crystal; space group; case; theory; remark; work function [eV]
Hf₂MnCo (110); P4/mmm, no. 123; d_slab = 6.6 Å; DFT-PBE; doubtful; 4.25